We ran PBEsol on CsK2OCl (P4/mbm) (on the lattice of RbK2OCl) and found that its calculated band gap E_g is 0.6 eV.
We ran OFR2 on LuNi2Si2 (I4/mmm) and found that its density of states within about 0.2 eV of the Fermi energy is 0.601 states/eV per atom.
When La2MnO2 (I4/mmm) is calculated with PBEsol (remark: not the ground state), the density of states within about 0.2 eV of the Fermi energy is 0.923 states/eV per atom, the near-E_F spin polarization is -53.68 %, the Hill shear modulus is 20.14 GPa, the isotropic Young's modulus in the Voigt–Reuss–Hill (VRH) scheme is 53.44 GPa, the single-crystal elastic constant C11 is 100.7 GPa and the single-crystal elastic constant C12 is 32.93 GPa.
When GaAlSb2 (Pmc21) is calculated with BLYP (remark: doubtful: it includes the strain energy of another functional's geometry), the enthalpy of formation is -0.3 eV atom⁻¹.